According to r²SCAN, Nb<sub>4</sub>Co<sub>5</sub>Bi<sub>5</sub> (I-4) has a bulk modulus B<sub>0</sub> of 135 GPa.

At the r²SCAN+U level, Mg6NiO8 (Fm-3m) shows a bulk modulus B<sub>0</sub> of 155 GPa.

According to r²SCAN, YPdP (P2<sub>1</sub>/m) has a cell volume per atom of 17.9 A^3/atom.

At the r²SCAN level, Ti<sub>6</sub>VAl<sub>5</sub> (P2/m) shows a C44 of 60.0 GPa, a C55 of 52.1 GPa, a C66 of 85.8 GPa, a C15 of -38.3 GPa, a C25 of 20.8 GPa and a C35 of 8.6 GPa.

At the r²SCAN level, CaCeN2 (R-3m) shows a C11 of 260 GPa, a C12 of 95.7 GPa, a C13 of 68.5 GPa, a C33 of 214 GPa, a C44 of 61.5 GPa and a C14 of -14.8 GPa.

According to r²SCAN, Na<sub>3</sub>Np<sub>3</sub>GeS<sub>8</sub> (R-3m) has an electron effective mass of 4.50 m₀.

At the r²SCAN level, Na<sub>2</sub>Lu<sub>3</sub>(TeO<sub>3</sub>)<sub>4</sub>I<sub>3</sub> (P2/c) shows a mean atoms-in-molecules (AIM) basin volume for Na of 9.1 Å3, a mean atoms-in-molecules (AIM) basin volume for Lu of 12.0 Å3, a mean atoms-in-molecules (AIM) basin volume for Te of 18.5 Å3, a mean atoms-in-molecules (AIM) basin volume for I of 42.1 Å3 and a mean atoms-in-molecules (AIM) basin volume for O of 14.3 Å3.

At the r²SCAN level, Zr<sub>6</sub>PdC<sub>4</sub> (Cmcm) shows a (ρλ)_max (worst transport axis) of 58.4 ×10⁻¹⁶ Ω m².